PBE+D4 run on Sr2Hg2CTe in P-6, at 1 GPa finished: electronic DOS in a window of about ±0.4 eV centered on the Fermi energy = 0.291 states/eV per atom
PET-OMat-S+D3(BJ) (machine-learned potential) run on ordered In₀.₂₅Ga₀.₇₅Se in P3m1 finished: atomic volume = 25.7 Å3/atom
SevenNet-l3i5 (machine-learned potential) run on KLiNb₂O₆ in R32 finished: frequency of the lowest Γ-point optical mode (negative values denote imaginary frequencies) = -213.2 1/cm
PBEsol run on HfSn2SiO8 in Cmmm finished: v_t (polycrystal) = 3.934 km/s, Debye temperature Θ_D from the average sound velocity = 585.8 K
r²SCAN run on ordered Sn₀.₅Si₀.₅O₂ in Pmma, P = 4.5 GPa finished: longest O bond length in the first coordination shell = 1.871 Å, volume change = -3.619 %
MACE-MPA-0 (machine-learned potential) run on AsGaN₂ in P3m1 finished: atomic volume = 15.6 Å3/atom
HSEsol run on Mg₂GeSiO₆ in Cc, +1.5% shear deformation between [100] and [010] finished: calculated E_g = 5.36 eV
LDA run on ZnTe, -1% (111) biaxial strain finished: calculated E_g = 1.37 eV [measured: unstrained ZnTe (zincblende, F-43m): band gap 2.3 eV]
PBE run on V₂TaMoP₄ in P6̄m2, -1% (0001) biaxial strain finished: perpendicular strain ε_⊥ along the (0001) normal = 0.751 %
PBE+U run on Cs₃K₃FeO₄ in P6₃mc finished: largest on-site spin moment = 4.140 μ_B
r²SCAN run on Si₂CGe in P3m1, +3% (0001) biaxial strain finished: electronic DOS in a window of about ±0.2 eV centered on the Fermi energy = 0.078 states/eV per atom
PBEsol run on Nb2TiTaO8 in Cm finished: D_calc = 5.825 g/cc, nearest-neighbor distance averaged over all atoms = 1.912 Å, lattice parameter a = 12.63 Å, b = 3.885 Å, cell parameter along the c axis = 6.721 Å, interaxial angle β in the conventional cell = 110.3 °
rSCAN run on ordered Cd₀.₅Zn₀.₅Te in P3m1 (remark: doubtful: it includes the strain energy of another functional's geometry) finished: ΔH_f = -0.54 eV atom⁻¹
LAK run on hcp Cu, +1.5% (101̄0) biaxial strain finished: electronic DOS in a window of about ±0.2 eV centered on the Fermi energy = 0.310 states/eV per atom, Fermi-surface average of v_F = 10.21 10⁵ m/s
PBEsol run on ordered Ta₀.₅Nb₀.₅P in Cm finished: ΔH_f = -1.07 eV atom⁻¹
PBE run on HfWO₅ in C2/m, ordered, space group Cm, 86% unlike pairs finished: atomic volume = 14.2 Å3/atom